Computed values

crystal  symmetry  method  result
CaTi(BO3)2  R-3  r²SCAN  mean electron effective mass 7.30 m_e
Ce2EuSi2S8  Cc  r²SCAN  other spins edge below the valence band top 2.19 eV; other spins edge above the conduction band bottom 0.81 eV
K2NpGeTe4  P2/m  HSE06  calculated band gap 0.95 eV
Ru2GeSb  Pmc21  r²SCAN  plasma frequency 2.31 eV; rms Fermi velocity 3.47 ×10⁵ m/s; resistivity times mean free path 32.2 ×10⁻¹⁶ Ω m²; lowest plasma frequency 1.42 eV; highest plasma frequency 3.33 eV; resistivity times mean free path along best axis 15.8 ×10⁻¹⁶ Ω m²
Cs3RbHg2Sn2  Pm  r²SCAN  formation energy -0.34 eV/atom
RbK2Te3  Cmcm  r2SCAN+rVV10  width of hyperbolic range 2.08 eV; mean interband ε2 from 800 to 2500 nm 0.17
HfCrGe  Pnma  r²SCAN  states at the Fermi level 0.55 per eV per atom
AuZr2S4  Fd-3m  r²SCAN  shear modulus 20.4 GPa; Young's modulus 57.1 GPa; Poisson ratio 0.40; density 5.55 g/cm³; hydrostatic bulk modulus 91.8 GPa; universal anisotropy index 0.09
KBaBiO4  I4mm  r²SCAN  energy above hull 0.0 meV/atom; cohesive energy 4.20 eV/atom; density 6.21 g/cm³; formation energy with spin-orbit coupling -1.770 eV/atom
PtAg3Au4  Immm  r²SCAN  absorption of a small sphere in water (400 to 700 nm) 29 μm²/μm³; absorption of a small sphere in water (700 to 1350 nm) 3.1 μm²/μm³
ScRhBi2  P4/nmm  HSE06  sizes of the largest moments within atomic spheres (Rh) 0.30 μB
Sr2Mg5In3  Ibam  r²SCAN  states at the Fermi level per eV per atom of its element (Sr 4d) 0.64; states at the Fermi level per eV per atom of its element (In 5s) 0.033; states at the Fermi level per eV per atom of its element (In 5p) 0.96
WNi9Sb2  P4/mmm  HSE06  sizes of the largest moments within atomic spheres (Ni) 0.56 μB; sizes of the largest moments within atomic spheres (W) 0.29 μB
TiNi4Ga  C2/m  r²SCAN  absorption of a small sphere in water (400 to 700 nm) 11 μm²/μm³; absorption of a small sphere in water (700 to 1350 nm) 5.2 μm²/μm³
monoclinic MnC2O4·2H2O  -  r2SCAN+U+rVV10  bulk modulus 32 GPa
MnFeAlB2  Amm2  r²SCAN  nearest neighbours (B–B) 1.75 Å; nearest neighbours (Mn–B) 2.14 Å; nearest neighbours (Fe–B) 2.15 Å; nearest neighbours (Al–B) 2.29 Å